Within r2SCAN+rVV10, Ti-terminated Ti2AlN(0001) with a Rh(111) overlayer (remark: this method failed its lab check) is found to have a work of separation W_sep of 6.44 J m⁻², an interfacial work of adhesion (bounded above by 2γ of the metal) of 5.34 J m⁻² and a contact angle of 0 deg.
Within r2SCAN+rVV10, Ni2Si(001) covered by WN(0001) is found to have a work of separation W_sep of 5.56 J m⁻², a smallest cross-interface atomic separation of 2.43 angstrom and a ΔΦ (WN relative to Ni2Si) of 0.75 eV.
Fm-3m YH2(110) on F-43m CdS(110) was studied in r2SCAN+rVV10 (remark: this method failed a lab check: work of separation), where its work of separation W_sep equals 1.21 J m⁻².
Pmc21 AlInN2(010) [wurtzite (10-10)] on Pmn21 Cu2HgSiSe4(110) was studied in r2SCAN+rVV10, where its work of separation W_sep equals 0.90 J m⁻², its smallest cross-interface atomic separation equals 1.94 angstrom and its interfacial dipole equals -0.03 eV.
Within r2SCAN+rVV10, NaF(100) covered by Ag2BaSnSe4(001) is found to have a work of separation W_sep of 0.22 J m⁻², a smallest cross-interface atomic separation of 2.74 angstrom and an interfacial dipole of 0.43 eV.
Au(001) on CaZrO3(001) (orthorhombic perovskite structure) was studied in r2SCAN+rVV10 (remark: this method failed a lab check: a work of adhesion's change between two substrates), where its work of separation W_sep equals 0.88 J m⁻², its interfacial work of adhesion (bounded above by 2γ of the metal) equals 0.88 J m⁻² and its contact angle equals 112 deg.
MgGeP2(001) covered by Rb2Se3(010) was studied in r2SCAN+rVV10, where its work of separation W_sep equals 0.79 J m⁻², its smallest cross-interface atomic separation equals 2.29 angstrom and its interfacial dipole equals -2.25 eV.
SrBi2Ta2O9(100) covered by Bi2O3(10-1) was studied in r2SCAN+rVV10, where its work of separation W_sep equals 0.48 J m⁻², its smallest cross-interface atomic separation equals 2.08 angstrom and its interfacial dipole equals -0.02 eV.
AgAlS2(110) covered by CoF2(110) was studied in r2SCAN+rVV10, where its work of separation W_sep equals 0.95 J m⁻², its smallest cross-interface atomic separation equals 1.76 angstrom and its interfacial dipole equals -0.13 eV.
Within r2SCAN+rVV10, Pm-3m AuZn(111) on P63/mmc BN(0001) (remark: this method failed a lab check: work of separation) is found to have a work of separation W_sep of 0.50 J m⁻².
Within r2SCAN+rVV10, AlGaAs2(100) [zincblende (110)] covered by InN(11-20) is found to have a work of separation W_sep of 1.57 J m⁻², a smallest cross-interface atomic separation of 1.85 angstrom and an interfacial dipole of -0.66 eV.
CdGeAs2(100) covered by ZrSe3(101) was studied in r2SCAN+rVV10, where its work of separation W_sep equals 0.40 J m⁻², its smallest cross-interface atomic separation equals 2.43 angstrom and its interfacial dipole equals 0.16 eV.
Within r2SCAN+rVV10, RbCaF3(100) covered by In2O3(100) is found to have a work of separation W_sep of 0.82 J m⁻², a smallest cross-interface atomic separation of 2.13 angstrom and an interfacial dipole of 2.45 eV.
CuCl(100) covered by t-HfO2(100) was studied in r2SCAN+rVV10, where its work of separation W_sep equals 0.77 J m⁻², its smallest cross-interface atomic separation equals 1.86 angstrom and its interfacial dipole equals -1.92 eV.
Within r2SCAN+rVV10, ferroelectric orthorhombic HfO2(110) covered by Al2TiO5(010) is found to have a work of separation W_sep of 1.91 J m⁻², a smallest cross-interface atomic separation of 1.74 angstrom and an interfacial dipole of 2.00 eV.
Within r2SCAN+rVV10, AlN(10-10) covered by PbSe(100) is found to have a work of separation W_sep of 0.89 J m⁻², a smallest cross-interface atomic separation of 2.43 angstrom and an interfacial dipole of -0.20 eV.
Fd-3m Ti2C(100) on Fm-3m YPo(100) was studied in r2SCAN+rVV10, where its work of separation W_sep equals 1.35 J m⁻², its smallest cross-interface atomic separation equals 2.54 angstrom and its ΔΦ (Ti2C relative to YPo) equals 0.41 eV.
WSi2(001) with an AgMg(110) overlayer was studied in r2SCAN+rVV10, where its work of separation W_sep equals 2.27 J m⁻², its interfacial work of adhesion (bounded above by 2γ of the metal) equals 2.18 J m⁻², its contact angle equals 0 deg and its vertical distance across the interface equals 2.15 angstrom.
Pm-3m MgPd(111) on P6/mmm VB2(10-11) was studied in r2SCAN+rVV10, where its work of separation W_sep equals 2.66 J m⁻², its smallest cross-interface atomic separation equals 2.12 angstrom and its ΔΦ (MgPd relative to VB2) equals -0.33 eV.
Ba2TiO4(10-1) covered by ZnTe(110) was studied in r2SCAN+rVV10, where its work of separation W_sep equals 0.79 J m⁻², its smallest cross-interface atomic separation equals 1.91 angstrom and its interfacial dipole equals 1.82 eV.
Ba3P14(10-1) covered by RbNdS2(10-11) was studied in r2SCAN+rVV10, where its work of separation W_sep equals 0.58 J m⁻², its smallest cross-interface atomic separation equals 2.98 angstrom and its interfacial dipole equals -0.88 eV.
Within r2SCAN+rVV10, ZrSi2(010) covered by BaNbO3(100) is found to have a work of separation W_sep of 2.46 J m⁻² and a smallest cross-interface atomic separation of 2.17 angstrom.
MgAl2O4(110) covered by Ta(110) was studied in r2SCAN+rVV10 (remark: this method failed a lab check: work of separation), where its work of separation W_sep equals 1.95 J m⁻².
Within r2SCAN+rVV10, CaF2(111) covered by Co2MnSi(111) (remark: this method failed a lab check: work of separation) is found to have a work of separation W_sep of 1.10 J m⁻².